First-principles data

[r²SCAN] substitutional Ge at the Σ5(310)[001] symmetric tilt grain boundary in fcc Cu, GB area per Ge atom 0.20 nm², pulled perpendicular to the GB at 0 K with Poisson contraction suppressed, GBs spaced 12 Å apart in a 40-site bicrystal of minimum transverse size 3.6 Å (remark: not checked against measurements; usually a few % past an instability): ideal tensile strength (the highest normal stress) = 13.8 GPa
[RPBE] Mo (Im-3m), ordered alloy with Ni on 1 of 16 Mo sites, neutral Mo15Ni cell of symmetry Pm-3m, in tension along [100], other stresses relaxed (remark: not checked against measurements; earlier instabilities weren't tested): ideal tensile strength (first peak of the true stress) = 21.8 GPa, engineering tensile strain at the peak stress = 11.9 %, change in the ideal tensile strength from the pure host's = -20.3 %